First-principles data

compound	space group	case	theory	result
rhombohedral Ti₃Mo₄C₇	R3m	-	r2SCAN	phonon-limited resistivity at 300 K along the best direction in r2SCAN, with any correction for spin-orbit coupling 22.04 μΩ cm
tetragonal Ru₄Si₃	I4/mmm	spin-orbit: if heavy	r2SCAN	phonon-limited resistivity at 300 K along the best direction in r2SCAN, with any correction for spin-orbit coupling 16.58 μΩ cm; ratio of the highest to the lowest resistivity by direction in r2SCAN, with any correction for spin-orbit coupling 4.58; phonon-limited resistivity at 77 K by Ziman's formula in r2SCAN, with any correction for spin-orbit coupling 3.29 μΩ cm; rise of the phonon-limited resistivity with temperature at 300 K in r2SCAN, with any correction for spin-orbit coupling 0.369 % per K; Drude lifetime of the electrons at 300 K in r2SCAN, with any correction for spin-orbit coupling 7.3 fs; plasma energy in r2SCAN, with any correction for spin-orbit coupling 5.47 eV
tetragonal Pd₅CuCd₃	I4mm	spin-orbit: if heavy	r2SCAN	phonon-limited resistivity at 300 K along the best direction in r2SCAN, with any correction for spin-orbit coupling 3.46 μΩ cm; ratio of the highest to the lowest resistivity by direction in r2SCAN, with any correction for spin-orbit coupling 1.07; phonon-limited resistivity at 77 K by Ziman's formula in r2SCAN, with any correction for spin-orbit coupling 0.67 μΩ cm; rise of the phonon-limited resistivity with temperature at 300 K in r2SCAN, with any correction for spin-orbit coupling 0.350 % per K; Drude lifetime of the electrons at 300 K 37.2 fs; plasma energy in r2SCAN 6.11 eV
trigonal Be₁₂BC₅	P3̄m1	spin-orbit: if heavy	r2SCAN	phonon-limited resistivity at 300 K along the best direction in r2SCAN, with any correction for spin-orbit coupling 21.67 μΩ cm; ratio of the highest to the lowest resistivity by direction in r2SCAN, with any correction for spin-orbit coupling 1.31; phonon-limited resistivity at 77 K by Ziman's formula in r2SCAN, with any correction for spin-orbit coupling 0.29 μΩ cm; rise of the phonon-limited resistivity with temperature at 300 K in r2SCAN, with any correction for spin-orbit coupling 0.641 % per K; Drude lifetime of the electrons at 300 K in r2SCAN, with any correction for spin-orbit coupling 24.9 fs; plasma energy in r2SCAN, with any correction for spin-orbit coupling 2.89 eV
cubic ScZr₃Ru₄	Im3̄m	spin-orbit: if heavy	r2SCAN	phonon-limited resistivity at 300 K along the best direction in r2SCAN, with any correction for spin-orbit coupling 3.87 μΩ cm; ratio of the highest to the lowest resistivity by direction in r2SCAN, with any correction for spin-orbit coupling 1.00; phonon-limited resistivity at 77 K by Ziman's formula in r2SCAN, with any correction for spin-orbit coupling 0.52 μΩ cm; rise of the phonon-limited resistivity with temperature at 300 K in r2SCAN, with any correction for spin-orbit coupling 0.370 % per K; Drude lifetime of the electrons at 300 K 45.6 fs; plasma energy in r2SCAN 5.27 eV
Ti₂AlC MAX phase	-	spin-orbit: if heavy	r2SCAN	phonon-limited resistivity at 300 K along the best direction in r2SCAN, with any correction for spin-orbit coupling 8.45 μΩ cm; ratio of the highest to the lowest resistivity by direction in r2SCAN, with any correction for spin-orbit coupling 3.92; phonon-limited resistivity at 77 K by Ziman's formula 0.66 μΩ cm; rise of the phonon-limited resistivity with temperature at 300 K in r2SCAN, with any correction for spin-orbit coupling 0.449 % per K; Drude lifetime of the electrons at 300 K in r2SCAN, with any correction for spin-orbit coupling 27.9 fs; plasma energy in r2SCAN, with any correction for spin-orbit coupling 3.95 eV
trigonal YSc₂Al₉	P3̄m1	-	r2SCAN	phonon-limited resistivity at 300 K along the best direction in r2SCAN, with any correction for spin-orbit coupling 7.32 μΩ cm
tetragonal Li₂Pd₅In₂	P4/mmm	spin-orbit: if heavy	r2SCAN	phonon-limited resistivity at 300 K along the best direction in r2SCAN, with any correction for spin-orbit coupling 9.51 μΩ cm; ratio of the highest to the lowest resistivity by direction in r2SCAN, with any correction for spin-orbit coupling 1.25; phonon-limited resistivity at 77 K by Ziman's formula in r2SCAN, with any correction for spin-orbit coupling 2.05 μΩ cm; rise of the phonon-limited resistivity with temperature at 300 K in r2SCAN, with any correction for spin-orbit coupling 0.356 % per K; Drude lifetime of the electrons at 300 K 19.8 fs; plasma energy in r2SCAN 4.75 eV
ScBeSi	P4/nmm	-	r2SCAN	phonon-limited resistivity at 300 K along the best direction in r2SCAN, with any correction for spin-orbit coupling 29.11 μΩ cm
trigonal ScTi₂Ru₃	P3̄m1	-	r2SCAN	phonon-limited resistivity at 300 K along the best direction in r2SCAN, with any correction for spin-orbit coupling 3.97 μΩ cm
rhombohedral Mg₃Al₃B₁₀O	R3m	spin-orbit: if heavy	r2SCAN	phonon-limited resistivity at 300 K along the best direction in r2SCAN, with any correction for spin-orbit coupling 2.79 μΩ cm; ratio of the highest to the lowest resistivity by direction in r2SCAN, with any correction for spin-orbit coupling 290.59; phonon-limited resistivity at 77 K by Ziman's formula 0.11 μΩ cm; rise of the phonon-limited resistivity with temperature at 300 K in r2SCAN, with any correction for spin-orbit coupling 0.622 % per K; Drude lifetime of the electrons at 300 K in r2SCAN, with any correction for spin-orbit coupling 49.3 fs; plasma energy in r2SCAN, with any correction for spin-orbit coupling 4.87 eV
CsCl-type TiRu	-	spin-orbit: if heavy	r2SCAN	phonon-limited resistivity at 300 K along the best direction in r2SCAN, with any correction for spin-orbit coupling 5.27 μΩ cm; ratio of the highest to the lowest resistivity by direction in r2SCAN, with any correction for spin-orbit coupling 1.00; phonon-limited resistivity at 77 K by Ziman's formula in r2SCAN, with any correction for spin-orbit coupling 0.47 μΩ cm; rise of the phonon-limited resistivity with temperature at 300 K in r2SCAN, with any correction for spin-orbit coupling 0.398 % per K; Drude lifetime of the electrons at 300 K 41.6 fs; plasma energy in r2SCAN 4.73 eV
V2C	Pbcn	spin-orbit: if heavy	r2SCAN	phonon-limited resistivity at 300 K along the best direction in r2SCAN, with any correction for spin-orbit coupling 40.88 μΩ cm; ratio of the highest to the lowest resistivity by direction in r2SCAN, with any correction for spin-orbit coupling 1.81; phonon-limited resistivity at 77 K by Ziman's formula in r2SCAN, with any correction for spin-orbit coupling 4.29 μΩ cm; rise of the phonon-limited resistivity with temperature at 300 K 0.426 % per K; Drude lifetime of the electrons at 300 K in r2SCAN, with any correction for spin-orbit coupling 15.4 fs; plasma energy in r2SCAN, with any correction for spin-orbit coupling 2.52 eV
hexagonal Ti₂AlO	P6₃/mmc	spin-orbit: if heavy	r2SCAN	phonon-limited resistivity at 300 K along the best direction in r2SCAN, with any correction for spin-orbit coupling 47.30 μΩ cm; ratio of the highest to the lowest resistivity by direction in r2SCAN, with any correction for spin-orbit coupling 1.71; phonon-limited resistivity at 77 K by Ziman's formula in r2SCAN, with any correction for spin-orbit coupling 3.78 μΩ cm; rise of the phonon-limited resistivity with temperature at 300 K 0.429 % per K; Drude lifetime of the electrons at 300 K in r2SCAN, with any correction for spin-orbit coupling 10.5 fs; plasma energy in r2SCAN, with any correction for spin-orbit coupling 2.92 eV
rhombohedral ZrBe₄C₃	R3̄m	spin-orbit: if heavy	r2SCAN	phonon-limited resistivity at 300 K along the best direction in r2SCAN, with any correction for spin-orbit coupling 29.20 μΩ cm; ratio of the highest to the lowest resistivity by direction in r2SCAN, with any correction for spin-orbit coupling 1.31; phonon-limited resistivity at 77 K by Ziman's formula in r2SCAN, with any correction for spin-orbit coupling 1.91 μΩ cm; rise of the phonon-limited resistivity with temperature at 300 K 0.531 % per K; Drude lifetime of the electrons at 300 K in r2SCAN, with any correction for spin-orbit coupling 29.4 fs; plasma energy in r2SCAN, with any correction for spin-orbit coupling 2.29 eV
hexagonal YSc₂Ti₃B₁₂	P6/mmm	-	r2SCAN	phonon-limited resistivity at 300 K along the best direction in r2SCAN, with any correction for spin-orbit coupling 7.57 μΩ cm